Calculated properties

Calculations on La₂HfPt₄Si₃ in P-4m2 with DFT-r2SCAN yield a reflectance (450 nm) of 43 %, a reflectance (550 nm) of 39 %, a reflectance (633 nm) of 46 % and a reflectance (650 nm) of 45 %.